scheelite hafnium germanate
functional: HSE06
ε∞: 4.11
lowest optical phonon frequency at Γ: 145 cm^-1
maximum zone-center phonon frequency with LO-TO splitting: 841 cm^-1

Ca3BN3 (P4/mmm, no. 123)
functional: r2SCAN
ε∞: 4.89
lowest optical phonon frequency at Γ: 109 cm^-1
maximum zone-center phonon frequency with LO-TO splitting: 1774 cm^-1

calcium tellurate (Pbcn, no. 60)
functional: r2SCAN
ε∞: 3.25
lowest optical phonon frequency at Γ: 61 cm^-1
maximum zone-center phonon frequency with LO-TO splitting: 809 cm^-1

BaNd2NiO5 (Immm, no. 71)
functional: HSE06, on the structure from r²SCAN
ε∞: 4.22